Computed values

compound & space group & system & theory & result & observed \\
\hline
orthorhombic Mn$_2$CrTeS$_2$ & No. 72 & - & r²SCAN & ρ 4.32 g/cm^3; atomization energy per atom 3.82 eV/atom & - \\
orthorhombic Sr$_5$P$_2$O$_2$ & No. 62 & - & r²SCAN & ρ 3.96 g/cm^3; ΔE vs. competing phases 86 meV atom⁻¹; atomization energy per atom 4.34 eV/atom & - \\
SrNbWTe5 & P21/m & - & r²SCAN & ρ 6.79 g/cm^3; ΔE vs. competing phases 84 meV atom⁻¹; atomization energy per atom 4.12 eV/atom; electronic density of states at the Fermi level N(E$_F$) 0.12 per eV per atom & - \\
GaNbSbO5 & P-1 & - & r2SCAN+rVV10 & ρ 6.10 g/cm^3; ΔE vs. competing phases 49 meV atom⁻¹; atomization energy per atom 5.59 eV/atom; electronic density of states at the Fermi level N(E$_F$) 0.02 per eV per atom & - \\
monoclinic GeSbSe$_4$ & No. 15 & - & r2SCAN+rVV10 & ρ 4.87 g/cm^3; ΔE vs. competing phases 15 meV atom⁻¹; atomization energy per atom 3.20 eV/atom & - \\
Sr2O(O3) & Cmcm & - & r²SCAN & ρ 4.13 g/cm^3; ΔE vs. competing phases 227 meV atom⁻¹; atomization energy per atom 4.36 eV/atom & Sr2O(O3) (tetragonal, I4/mmm): density 4.78 g/cm³ (298 K) \\
triclinic CaCoCrWSe$_6$ & No. 1 & - & r²SCAN & ρ 5.90 g/cm^3; ΔE vs. competing phases 115 meV atom⁻¹; atomization energy per atom 4.18 eV/atom & - \\
hexagonal In$_2$GeS$_5$ & No. 194 & - & r2SCAN+rVV10 & ρ 4.07 g/cm^3; ΔE vs. competing phases 151 meV atom⁻¹; atomization energy per atom 3.57 eV/atom & - \\
monoclinic FeGa$_2$Al & No. 14 & - & r²SCAN & ρ 5.99 g/cm^3; ΔE vs. competing phases -3 meV atom⁻¹; atomization energy per atom 3.63 eV/atom & - \\
orthorhombic Y$_2$FeS$_4$ & No. 36 & - & r2SCAN+rVV10 & ρ 4.16 g/cm^3; ΔE vs. competing phases 54 meV atom⁻¹; atomization energy per atom 5.53 eV/atom & - \\
monoclinic SnMoO$_5$ & No. 15 & - & r2SCAN+rVV10 & ρ 4.44 g/cm^3; ΔE vs. competing phases 132 meV atom⁻¹; atomization energy per atom 5.29 eV/atom & - \\
triclinic ScMo$_2$N$_3$ & No. 1 & non-spin-polarized & r²SCAN & ρ 6.97 g/cm^3; atomization energy per atom 5.98 eV/atom; electronic density of states at the Fermi level N(E$_F$) 0.246 per eV per atom & - \\